DFT results

At the PET-OMat-S (machine-learned potential) level, ScGaAl2O6 (P-3m1, No. 164) (+3% axial strain along [0001] at fixed cross-section) shows an energy relative to the unstrained cell of 8.802 meV/atom and a uniaxial stress, positive in tension of 8.806 GPa.
At the MACE-MPA-0 (machine-learned potential) level, BaAl2ZrO6 (P21/c) (+2.4% biaxial strain in the (001) plane, other dimensions held) shows an energy relative to the unstrained cell of 12.65 meV/atom and a mean in-plane stress, positive in tension of 5.681 GPa.
According to SevenNet-l3i5 (machine-learned potential), rhombohedral BiFeO3 (R3c) (+1% biaxial strain in the (11-20) plane) has an energy relative to the unstrained cell of 1.175 meV/atom and a mean in-plane stress, positive in tension of 1.438 GPa.
At the MACE-MPA-0 (machine-learned potential) level, iron disilicide (Fm-3m, No. 225) (+1.5% (111) biaxial strain, out-of-plane dimension fixed) shows an energy relative to the unstrained cell of 5.772 meV/atom and a mean in-plane stress, positive in tension of 4.571 GPa.
At the DFT-PBEsol level, wolframite-type GaTaO4 (P2/c) (+3% biaxial strain in the (001) plane) shows an energy relative to the unstrained cell of 19.62 meV/atom and a mean in-plane stress, positive in tension of 9.304 GPa.
According to r2SCAN+D3(BJ), In3GaTeSe2S (P2/m) (+2.25% shear strain between [100] and [010]) has an energy relative to the unstrained cell of 1.125 meV/atom and a shear stress of 0.554 GPa.
According to DFT-PBEsol, NaTaF6 (Fm-3m) (+3% biaxial strain in the (111) plane, other dimensions held) has an energy relative to the unstrained cell of 4.065 meV/atom and a mean in-plane stress, positive in tension of 1.151 GPa.
According to r2SCAN+D3(BJ), CuInBr4 (C2/m) (+2.4% biaxial strain in the (100) plane) has an energy relative to the unstrained cell of 6.423 meV/atom and a mean in-plane stress, positive in tension of 1.606 GPa.